Calculated properties

HSE06 run on InAl2GaBAs5 (space group #8) finished: V/N = 21.8 Å³ per atom
r2SCAN-L run on KGeSb (space group #186) finished: V/N = 31.9 Å³ per atom
HSE06 run on CaTiPt2Sn (space group #119) finished: V/N = 20.6 Å³ per atom
PBEsol run on K2CuBr (space group #63) finished: V/N = 34.2 Å³ per atom
PBEsol run on BeZnSTe (space group #160), +0.8% strain applied along the [0001] axis finished: V/N = 21.0 Å³ per atom
EAM (force field) run on PdAl (space group #166) finished: V/N = 16.1 Å³ per atom
r2SCAN run on TaNbWMo (space group I4/mmm), -1.5% biaxial strain in the (001) plane finished: V/N = 16.4 Å³ per atom
LDA run on TiMo2Se6 (space group #156), (0001) biaxial strain, ε = -1.5% finished: V/N = 19.4 Å³ per atom